First-principles data

cubic Y4RhAl [F-43m]
functional: PET-OMAD-S (machine-learned potential)
compression modulus: 62 GPa

monoclinic Zn3CdHg6S2Te8 [Cm]
functional: Stillinger-Weber (force field)
compression modulus: 48 GPa

CaMgTi4O8 [Amm2]
functional: r2SCAN
compression modulus: 202 GPa

tetragonal KNaTl2Cl8 [I-4]
functional: PET-OMAD-S (machine-learned potential)
compression modulus: 14 GPa

Sc4RhInGa2 [R-3m]
functional: MACE-MPA-0 (machine-learned potential)
compression modulus: 74 GPa

chalcopyrite CdSnAs2
functional: rev-vdW-DF2
compression modulus: 47 GPa

tetragonal MgSc2Pd3 [P4/mmm]
functional: MACE-MPA-0 (machine-learned potential)
compression modulus: 93 GPa

CaZn4Si3 [P4/mmm]
functional: PBEsol
compression modulus: 80 GPa

TaV2Pt [Ama2]
functional: MACE-MPA-0 (machine-learned potential)
compression modulus: 224 GPa

In2Ga2SSe3 [Pm]
functional: PET-MAD-S 1.6+D3(BJ) (machine-learned potential)
compression modulus: 31 GPa

monoclinic In2BiSe3S [C2/m]
functional: SevenNet-0 (machine-learned potential)
compression modulus: 45 GPa

trigonal Sr2Ni3 [P-3m1]
functional: MACE-MPA-0 (machine-learned potential)
compression modulus: 53 GPa

MnSn4Te5 [I4]
functional: PBEsol
remark: not the ground state
compression modulus: 45 GPa

tetragonal PdRh3Ni4As2P2 [I4mm]
functional: PET-OMat-S (machine-learned potential)
compression modulus: 194 GPa

AgCuAl4 [P3m1]
functional: EAM (force field)
compression modulus: 95 GPa

orthorhombic Sr5CaAs4P2 [Amm2]
functional: MACE-MPA-0 (machine-learned potential)
compression modulus: 43 GPa